Calculations on the reaction CH2C(O)CHCHC(CC)CC* → CH2C(O)CHCC(CC)CC* + H* on Ru(10-11) with harmonic transition-state theory on optB88-vdW//rev-vdW-DF2 (remark: the same calculation in rev-vdW-DF2 missed its lab check on barriers) yield a 200 °C forward rate constant, log10(k/s⁻¹) of 4.9, a 300 °C forward rate constant, log10(k/s⁻¹) of 6.4, a 400 °C forward rate constant, log10(k/s⁻¹) of 7.5 and a log10 of the reverse rate constant in s⁻¹ at 300 °C, per site at unit coverages of 6.4.

Calculations on cyclo[CH2CH2CHCHCH]* → CpH* + H* on Mo(321) with harmonic transition-state theory on RPBE//rev-vdW-DF2 yield a 200 °C forward rate constant, log10(k/s⁻¹) of 8.8, a 300 °C forward rate constant, log10(k/s⁻¹) of 9.5, a 400 °C forward rate constant, log10(k/s⁻¹) of 10.0 and a log10 of the reverse rate constant in s⁻¹ at 300 °C, per site at unit coverages of 6.0.